With HSE06, we obtain for Si on Hf's site next to a vacancy of O in HfZrO4 (space group Pc) (on the O site with 2 Hf + 1 Zr neighbours at a mean 2.11 Å, net spin 1 μB at charge +1 and 0 μB at charge 0, in a metastable form at charge +1) (remark: it has rearranged away from the named sites; one charge is never the lowest (negative U); such energies were too low in their lab check) a vertical emission energy for radiative electron capture at charge state +1 of 1.39 eV and a vertical optical transition energy for electron ionization at q = 0 of 4.30 eV.